DFT results

Crystal	Space group	System	Theory	Result
monoclinic zirconia	P21/c	La–Nb defect pair (LaZr–NbZr), charge -1, spin 1/2, about C1 symmetry	PBEsol on HSE06 geometries	N↑ − N↓ summed over all La atoms 0.00 electrons; N↑ − N↓ summed over all Nb atoms 0.63 electrons; N↑ − N↓ summed over all O atoms 0.24 electrons; N↑ − N↓ summed over all Zr atoms 0.13 electrons
hexagonal lanthanum oxide	P-3m1	Mn on the La site (MnLa), charge +2, spin 1, about C3v symmetry	DD-PBE0 on HSE06 geometries	N↑ − N↓ summed over all La atoms 0.01 electrons; N↑ − N↓ summed over all Mn atoms 1.81 electrons; N↑ − N↓ summed over all O atoms 0.17 electrons